| Formula | System | Functional | Work function [eV] |
|---|---|---|---|
| CuAl2-type Zr2Ni | (332) facet, treated as non-magnetic | r2SCAN+rVV10 | 3.91 |